Computed values

At the r2SCAN meta-GGA level, a (100)-oriented surface of ordered In$_{0.2}$Ga$_{0.8}$As$_{0.4}$Sb$_{0.6}$ (space group I$\bar{4}$m2, tetragonal) (thickness t = 8.5 Å) shows a calculated band gap of 0.58 eV. According to PBEsol+D3(BJ), a (10$\bar{1}$0)-oriented surface of Ga$_{6}$P$_{5}$As (space group P31m, trigonal) (thickness t = 17.4 Å) has an electron affinity of 3.94 eV. At the r2SCAN meta-GGA level, a (10$\bar{1}$0)-oriented surface of YPtNi (space group P$\bar{6}$2m, hexagonal) (thickness t = 17.6 Å) shows a mean distance to the nearest neighbour of 2.605 Å, a distance between the film's outermost nuclei of 16.30 Å and a shortest distance between two atoms of 2.554 Å. At the DFT-LDA level, neutral interstitial Zr in ZrTi$_{2}$O$_{6}$ (space group C2, monoclinic) (relative to the pure elements, supercell of 36 atoms) (remark: doubtful: it includes the strain energy of another functional's geometry) shows a formation energy of 0.39 eV. According to r2SCAN-L, LiCd$_{2}$GaS$_{4}$ (space group I$\bar{4}$2m, tetragonal) has a formation energy of -0.97 eV per atom. At the r2SCAN meta-GGA level, a neutral Pt-site vacancy (site 1 of 4) in Pt$_{9}$Cu$_{2}$In (space group P4/mmm, tetragonal) (cell size N$_{atoms}$ = 24) shows a density of states within about 0.4 eV of the Fermi level of 0.792 states/eV per atom. At the BLYP level, a neutral Ag vacancy (site 3 of 3) in Ca4Ag3Bi8 (space group P-4m2) (30-atom cell, from the pure elements) (remark: doubtful: it includes the strain energy of another functional's geometry) shows a formation energy of -0.43 eV. According to MACE-MPA-0 (machine-learned potential), Nb$_{3}$CoRu$_{2}$Si$_{3}$ (space group Amm2, orthorhombic) has a volume of 14.3 Å³ per atom. At the TM level, a N dopant on a C site (next to 1 Si and 3 W) in NbWSi$_{2}$C$_{4}$ (space group P3m1, trigonal) (sublattice concentration 1/16) (remark: doubtful: it includes the strain energy of another functional's geometry) shows a substitution energy of -1.61 eV. According to r2SCAN meta-GGA, Ge3Sn4Si (space group I-42m) has an energy of mixing from Ge3Si5 and Ge3Sn5 in the I-42m structure of 30.20 meV/atom. At the DFT (PBEsol) level, ZrCoGe (space group P4/nmm, tetragonal) shows a lattice constant a of 3.789 Å, a lattice constant c of 6.389 Å, a density of 8.065 g/cm³, a mean distance to the nearest neighbour of 2.513 Å and a shortest distance between two atoms of 2.398 Å. According to r2SCAN meta-GGA, CoPt2Cu (space group R-3m) has a lattice constant a of 2.709 Å, a lattice constant c of 25.58 Å, a density of 15.70 g/cm³, a mean distance to the nearest neighbour of 2.635 Å and a shortest distance between two atoms of 2.626 Å. According to HSE06+D3(BJ), a Pb dopant on a Bi site in GeBiTe$_{3}$ (space group P$\bar{3}$1m, trigonal) (sublattice concentration 1/6) has a calculated widest gap near the Fermi level of 0.729 eV and a calculated gap between filled and empty levels of 0.000 eV. At the HSE06 hybrid DFT level, a (10$\bar{1}$1)-oriented surface of RuNi$_{2}$Cu$_{2}$ (space group R$\bar{3}$m, rhombohedral) (thickness t = 8.8 Å) shows a work function of 4.57 eV. According to HSE06 hybrid DFT, the (100) surface of CuZn3Ga (space group Cmcm) (4.3 Å film) has a calculated band gap of 0.00 eV. According to rVV10, a freestanding sheet of SbSe$_{2}$ (space group C2/m, monoclinic) (2L) has an electron affinity of 4.27 eV. At the HSE06 hybrid DFT level, Bi at a substitutional site in bcc vanadium metal (sublattice concentration 1/32) shows a density of states within about 0.4 eV of the Fermi level of 0.983 states/eV per atom. At the DFT (PBEsol) level, Co$_{4}$Ni$_{3}$ (space group P6$_{3}$/m, hexagonal) shows a formation energy of -0.01 eV per atom. At the r2SCAN meta-GGA level, Fe$_{11}$Si$_{5}$ (space group Pm$\bar{3}$m, cubic) shows a density of states within about 0.4 eV of the Fermi level of 0.718 states/eV per atom, a spin polarisation near the Fermi level of -11.29 % and a largest spin moment on one atom of 2.832 μB. According to PET-OMAD-S (machine-learned potential), an Au dopant on an Ag site (next to 11 Ag and 1 Al) in Ag$_{6}$Al (space group C2/m, monoclinic) (sublattice concentration 1/24) has a substitution energy of -0.20 eV. According to r2SCAN meta-GGA, a Zn dopant on a Ca site in CaCu$_{2}$O$_{3}$ (space group Pmmn, orthorhombic) (sublattice concentration 1/8) has a lattice constant a of 4.039 Å, a lattice constant b of 10.05 Å, a lattice constant c of 3.507 Å, a mean distance from the doped site to its 6 nearest neighbours of 2.213 Å and a change in volume per atom of -2.386 %. At the r2SCAN meta-GGA level, a Lu dopant on a Ta site in wolframite-type scandium orthotantalate (Lu doping level: 25%) shows a net spin moment of the cell of 2 μB and a largest spin moment on one atom of 0.612 μB. According to r2SCAN meta-GGA, rhodium aluminide (RhAl) (space group P2$_{1}$3, cubic) has a calculated band gap of 0.00 eV. At the HSE06 hybrid DFT level, neutral antisite Ta on the W sublattice (site 4 of 6) in ordered Ta$_{0.5}$Nb$_{0.5}$W$_{7}$ (space group Cmmm, orthorhombic) (relative to the pure elements, supercell of 32 atoms) (remark: doubtful: it includes the strain energy of another functional's geometry) shows a formation energy of -0.39 eV.